tetragonal Ce-Th compound CeTh [P4/nmm], treated as non-magnetic by r2SCAN meta-GGA => formation energy 0.03 eV per atom
monoclinic gallium zirconium bromide Ga2ZrBr6 [P21/c] by r2SCAN+rVV10 => formation energy -1.13 eV per atom
tetragonal barium vanadium tungsten oxide Ba2VWO6 [P4/mmm] by r2SCAN+U => formation energy -2.81 eV per atom
BaGdCuTe3 [Cmcm] by r2SCAN meta-GGA => formation energy -1.47 eV per atom
tetragonal palladium oxide PdO [P42/m] by DFT (PBE) => formation energy -0.39 eV per atom; vs experiment: PdO (tetragonal, P42/mmc): formation enthalpy -119 kJ/mol
rhombohedral thallium magnesium gallium oxide TlMgGaO4 [R3m] by r2SCAN meta-GGA => formation energy -1.86 eV per atom
tetragonal HfNF [P4/nmm] by r2SCAN meta-GGA => formation energy -2.70 eV per atom
Mn2Cu2SbP [P4mm] by r2SCAN meta-GGA => formation energy -0.15 eV per atom
SrCuSi2O6 [P-1] by r2SCAN+rVV10 => formation energy -2.68 eV per atom
orthorhombic CaHf(BO3)2 [Pmn21] by DFT (PBE) => formation energy -2.78 eV per atom
tetragonal potassium mercury tin selenide K2HgSnSe4 [I-42m] by DFT (PBE) => formation energy -0.73 eV per atom
Na2Fe5O8 [C2] by r2SCAN meta-GGA => formation energy -1.62 eV per atom